Within DD-PBE0 on HSE06 geometries, the Cu$_{\mathrm{Ge}}$ defect in rutile GeO$_{2}$ [P4$_{2}$/mnm, no. 136] (charge -2, spin 1/2, about C2h symmetry, nucleus: Ge with 6 O at 1.79 to 1.93 Å, 3.44 Å from the atom with the most spin, mean of 4 alike) is found to have a ⁷³Ge quadrupolar coupling constant of 39.8 MHz and a net unpaired spin inside the atomic Voronoi polyhedron of 0.000 electrons.